First-principles data

Mg$_2$Ge$_2$PBi$_2$As (space group C2) | sX-LDA (remark: doubtful: it includes the strain energy of another functional's geometry) | mixing energy relative to Mg$_2$Ge$_2$PAs$_3$ and Mg$_2$Ge$_2$PBi$_3$ in the C2 structure: 42.72 meV/atom